1. Al at the Σ17 (530)[001] symmetric tilt boundary in bcc Mo, substituting on the most compressed Mo site, one solute atom per 0.87 nm²: r²SCAN (remark: this method missed its lab check) segregation energy from a substitutional site in bulk Mo (negative if bound) -0.02 eV